Calculated properties

titanium aluminide (Fd-3m) / r2SCAN meta-GGA (remark: doubtful: two programs disagree under PBEsol) / maximum spin magnetic moment on a single atom: 1.235 μ_B